Simulation summary

We ran transition-state theory on rev-vdW-DF2//r2SCAN+rVV10 on H2 adsorbed on Si(100)-(2×1), with one H on each dimer atom, carrying the product of Si-H* + Ru(cymene)(chd) → Si-Ru(cymene)(chd·H)* (1.18 nm² cell) (remark: not checked against measurements; the precursor's own reaction is doubtful) and found that its log10 k_des (k_des in s⁻¹) for desorption of the intact molecule at 150 °C is 12.0, its log10 k_des (k_des in s⁻¹) for desorption of the intact molecule at 250 °C is 12.0, its log10 k_des (k_des in s⁻¹) for desorption of the intact molecule at 350 °C is 12.0 and its log10 k_des (k_des in s⁻¹) for desorption of the intact molecule at 450 °C is 12.0.
When H2 adsorbed on a full inhibitor layer of 2,2,6,6-tetramethyl-3,5-heptanedione (enol) (bound by Hthd + OH* → C11H19O2* + H2O; 1.8 per nm²) on amorphous Al2O3 with 7.2 OH per nm² (1.11 nm² cell) is calculated with transition-state theory on ωB97M-V//r2SCAN+rVV10 (remark: r2SCAN+rVV10 missed its lab check on layers' densities and losses; one patch of a glass that a learned potential made; the slab has a lower form), the log10 k_des (k_des in s⁻¹) for desorption of the intact molecule at 150 °C is 12.8, the log10 k_des (k_des in s⁻¹) for desorption of the intact molecule at 250 °C is 13.0, the log10 k_des (k_des in s⁻¹) for desorption of the intact molecule at 350 °C is 13.0 and the log10 k_des (k_des in s⁻¹) for desorption of the intact molecule at 450 °C is 13.1.
When H2 adsorbed on methylated amorphous SiO2 (a model of SiOCH), with 2.8 Si-CH3 and 1.4 OH per nm², carrying the product of O-H* + CoCp2 → O-Co(C5H5)* + CpH (1.45 nm² cell) is calculated with transition-state theory on optB88-vdW//r2SCAN+rVV10 (remark: not checked against measurements; one patch of a glass that a learned potential made; the precursor's own reaction is doubtful; the slab may have a lower form), the log10 k_des (k_des in s⁻¹) for desorption of the intact molecule at 150 °C is 9.5, the log10 k_des (k_des in s⁻¹) for desorption of the intact molecule at 250 °C is 10.7, the log10 k_des (k_des in s⁻¹) for desorption of the intact molecule at 350 °C is 11.5 and the log10 k_des (k_des in s⁻¹) for desorption of the intact molecule at 450 °C is 12.1.
We ran transition-state theory on optB88-vdW//r2SCAN+rVV10 on tricarbonyl(trimethylenemethane)ruthenium adsorbed on a full inhibitor layer of pinacolborane (bound by HBpin → BC6H12O2* + ½ H2; 2.5 per nm²) on Ru(0001) (clean surface) (1.57 nm² cell) (remark: not checked against measurements; with estimated vibrations) and found that its log10 k_des (k_des in s⁻¹) for desorption of the intact molecule at 150 °C is 12.4.
When HfCl4 adsorbed on a full inhibitor layer of benzoic acid (bound by PhCOOH + OH* → C7H5O2* + H2O; 5.0 per nm²) on amorphous HfO2 with 6.7 OH per nm² (1.19 nm² cell) is calculated with transition-state theory on HSE06-D3(BJ)//r2SCAN+rVV10 (remark: not checked against measurements; one patch of a glass that a learned potential made; with estimated vibrations), the log10 k_des (k_des in s⁻¹) for desorption of the intact molecule at 150 °C is 11.4, the log10 k_des (k_des in s⁻¹) for desorption of the intact molecule at 250 °C is 12.4 and the log10 k_des (k_des in s⁻¹) for desorption of the intact molecule at 350 °C is 13.0.
We ran transition-state theory on optB88-vdW//r2SCAN+rVV10 on SiH3(NSi2H6) adsorbed on a full inhibitor layer of butanethiol (bound by BuSH → C4H9S* + ½ H2; 6.1 per nm²) on Cu(111) (clean surface) (1.48 nm² cell) (remark: not checked against measurements; with estimated vibrations) and found that its log10 k_des (k_des in s⁻¹) for desorption of the intact molecule at 150 °C is 11.6, its log10 k_des (k_des in s⁻¹) for desorption of the intact molecule at 250 °C is 12.5 and its log10 k_des (k_des in s⁻¹) for desorption of the intact molecule at 350 °C is 13.1.
We ran transition-state theory on optB88-vdW//r2SCAN+rVV10 on bis(ethylcyclopentadienyl)ruthenium adsorbed on a full inhibitor layer of butanethiol (bound by BuSH → C4H9S* + ½ H2; 7.0 per nm²) on bare Rh(111) (0.99 nm² cell) (remark: not checked against measurements; its electronic state is in doubt; r2SCAN+rVV10's magnetism here may be an artefact; with estimated vibrations) and found that its log10 k_des (k_des in s⁻¹) for desorption of the intact molecule at 150 °C is 9.7, its log10 k_des (k_des in s⁻¹) for desorption of the intact molecule at 250 °C is 11.3 and its log10 k_des (k_des in s⁻¹) for desorption of the intact molecule at 350 °C is 12.4.
When tetrakis(dimethylamido)hafnium adsorbed on a full inhibitor layer of bis(dimethylamino)dimethylsilane (bound by SiMe2(NMe2)2 + H* → SiC4H12N* + C2H7N; 2.8 per nm²) on wurtzite CoO(0001) with 5.7 bridging OH per nm² (a model of cobalt's native oxide) (1.40 nm² cell) is calculated with transition-state theory on r2SCAN+rVV10 (remark: not checked against measurements; with estimated vibrations), the log10 k_des (k_des in s⁻¹) for desorption of the intact molecule at 150 °C is 12.6.
When H2 adsorbed on β-Si3N4(0001) with 6.0 OH and 6.0 NH per nm², carrying the product of O-H* + Ru(cymene)(chd) → O-Ru(cymene)(chd·H)* (1.50 nm² cell) is calculated with transition-state theory on optB88-vdW//r2SCAN+rVV10 (remark: not checked against measurements; the slab has a lower form), the log10 k_des (k_des in s⁻¹) for desorption of the intact molecule at 150 °C is 12.8, the log10 k_des (k_des in s⁻¹) for desorption of the intact molecule at 250 °C is 12.9, the log10 k_des (k_des in s⁻¹) for desorption of the intact molecule at 350 °C is 12.9 and the log10 k_des (k_des in s⁻¹) for desorption of the intact molecule at 450 °C is 12.9.
When H2 adsorbed on a full inhibitor layer of iodoethane (bound by EtI → C2H5* + I*; 1.7 per nm²) on bare TiN(100) (1.78 nm² cell) is calculated with transition-state theory on r2SCAN+rVV10 (remark: this method missed its lab check on layers' densities and losses), the log10 k_des (k_des in s⁻¹) for desorption of the intact molecule at 150 °C is 12.6.
We ran transition-state theory on r2SCAN+rVV10 on H2 adsorbed on amorphous WO3 with 4.1 OH per nm² (a model of tungsten's native oxide), carrying the product of Ru(PhEt)(Et-chd) → Ru(PhEt)* + Et-chd (1.46 nm² cell) (remark: not checked against measurements; one patch of a glass that a learned potential made; the precursor's own reaction is doubtful) and found that its log10 k_des (k_des in s⁻¹) for desorption of the intact molecule at 350 °C is 13.1 and its log10 k_des (k_des in s⁻¹) for desorption of the intact molecule at 450 °C is 13.0.
When B2H6 adsorbed on Si₀.₅Ge₀.₅(100)-(2×1) slab with one H adsorbed on each atom of the surface dimers (1.22 nm² cell) is calculated with transition-state theory on HSE06-D3(BJ)//r2SCAN+rVV10 (remark: not checked against measurements; one random arrangement of the alloy), the log10 k_des (k_des in s⁻¹) for desorption of the intact molecule at 150 °C is 12.3, the log10 k_des (k_des in s⁻¹) for desorption of the intact molecule at 250 °C is 12.7, the log10 k_des (k_des in s⁻¹) for desorption of the intact molecule at 350 °C is 12.9 and the log10 k_des (k_des in s⁻¹) for desorption of the intact molecule at 450 °C is 13.1.
When tetrakis(dimethylamido)hafnium adsorbed on a full inhibitor layer of pyridine (bound by pyridine → C5H4N* + H*; 2.0 per nm²), less one molecule per cell, on amorphous MoO₃, OH coverage 4.1 nm⁻² (native MoOx model) (1.46 nm² cell) is calculated with transition-state theory on rev-vdW-DF2//r2SCAN+rVV10 (remark: not checked against measurements; one patch of a glass that a learned potential made; with estimated vibrations), the log10 k_des (k_des in s⁻¹) for desorption of the intact molecule at 250 °C is 11.3.
We ran transition-state theory on rev-vdW-DF2//r2SCAN+rVV10 on H2 adsorbed on hydroxylated monoclinic ZrO2(-111), with 4.5 bridging OH per nm², carrying the product of Ru(acac)2(CO)2 → Ru(acac)(CO)2* + acac* (1.33 nm² cell) (remark: not checked against measurements; the precursor's own reaction is doubtful) and found that its log10 k_des (k_des in s⁻¹) for desorption of the intact molecule at 150 °C is 12.7, its log10 k_des (k_des in s⁻¹) for desorption of the intact molecule at 250 °C is 12.7, its log10 k_des (k_des in s⁻¹) for desorption of the intact molecule at 350 °C is 12.7 and its log10 k_des (k_des in s⁻¹) for desorption of the intact molecule at 450 °C is 12.7.
When tetrakis(dimethylamido)hafnium adsorbed on germanium (100) surface, 2×1 dimer reconstruction, with one hydrogen atom on each dimer atom (1.28 nm² cell) is calculated with transition-state theory on optB88-vdW//r2SCAN+rVV10 (remark: not checked against measurements), the log10 k_des (k_des in s⁻¹) for desorption of the intact molecule at 150 °C is 10.0, the log10 k_des (k_des in s⁻¹) for desorption of the intact molecule at 250 °C is 11.8 and the log10 k_des (k_des in s⁻¹) for desorption of the intact molecule at 350 °C is 12.9.
When tetrakis(dimethylamido)hafnium adsorbed on a full inhibitor layer of ethanol (bound by EtOH → C2H5O* + ½ H2; 7.8 per nm²), less one molecule per cell, on distorted bare cubic TaN(100) surface (1.54 nm² cell) is calculated with transition-state theory on r2SCAN+rVV10 (remark: not checked against measurements; its electronic state is in doubt; the ideal slab's distortion is peculiar to this cell; with estimated vibrations), the log10 k_des (k_des in s⁻¹) for desorption of the intact molecule at 150 °C is 12.5.